Computed values

vdW-DF-C09 predicts that wurtzite CdSe (P63mc) has a lowest optical phonon at the zone centre (negative if imaginary) of 23.90 cm⁻¹.
r²SCAN predicts that w-AlN (-0.75% (0001) biaxial strain) has a lowest optical phonon at the zone centre (negative if imaginary) of 246.8 cm⁻¹, a mean electronic relative permittivity of 4.186, a long-wavelength refractive index (mean over directions) of 2.046 and a birefringence (extraordinary less ordinary index) of 0.051. In the lab, unstrained AlN (P63mc) shows an electronic permittivity of 4.6. In the lab, unstrained AlN (wurtzite, P63mc) shows a refractive index of 2.2 (300 K).
PET-OMat-S+D3(BJ) (machine-learned potential) gives WMoS2Se2 (P-6m2) (+3% (0001) biaxial strain) a lowest optical phonon at the zone centre (negative if imaginary) of 26.99 cm⁻¹.
PBEsol predicts that SrGaSn (P63/mmc) has a lowest optical phonon at the zone centre (negative if imaginary) of 38.74 cm⁻¹.
LDA gives Zn2NCl (P3m1) (+3% (0001) biaxial strain) a lowest optical phonon at the zone centre (negative if imaginary) of 70.89 cm⁻¹.
PBEsol gives hexagonal GaN (+0.8% (11-20) biaxial strain) a lowest optical phonon at the zone centre (negative if imaginary) of 136.1 cm⁻¹, a mean electronic relative permittivity of 5.974 and a long-wavelength refractive index (mean over directions) of 2.444. Measurements on unstrained GaN (P63mc) find an electronic permittivity of 5.2 and a refractive index of 2.29 (300 K, infrared).
PBEsol predicts that Al4PAs3 (Amm2) has a lowest optical phonon at the zone centre (negative if imaginary) of 70.85 cm⁻¹.
CHGNet 0.3.0 (machine-learned potential) predicts that PbLaV2O5 (P4/mmm) has a lowest optical phonon at the zone centre (negative if imaginary) of -75.44 cm⁻¹.
PET-OMAD-S (machine-learned potential) gives SnGeSiN4 (Cm) a lowest optical phonon at the zone centre (negative if imaginary) of 108.1 cm⁻¹.
PBE gives NaYO2 (I41/amd) (remark: doubtful) a lowest optical phonon at the zone centre (negative if imaginary) of 69.23 cm⁻¹.
PET-MAD-S 1.6 (machine-learned potential) gives SiGe (R3m) ((0001)-plane biaxial strain: +1%, cell clamped out of plane) a lowest optical phonon at the zone centre (negative if imaginary) of 100.8 cm⁻¹.
PET-OMat-S (machine-learned potential) gives AuCdSb (F-43m) a lowest optical phonon at the zone centre (negative if imaginary) of 59.24 cm⁻¹.